* amorphous SiO₂ with 4.1 OH groups/nm², C atom (in C2H5S; bonded to 2 H, C and S) of the adsorbed product of the step OH* + EtSH → SEt* + H2O, adsorbed at an areal density of 0.69/nm²: HSE06 ΔSCF on r2SCAN+rVV10 geometries (remark: its lab check passed, but had no case like this; one small patch, and a learned potential made the glass; the surface is metastable, as it has a lower form; the product may have lower forms) EB(C 1s) (adsorbate-free surface E_vac = 0, calibrated to one experimental line) 291.22 eV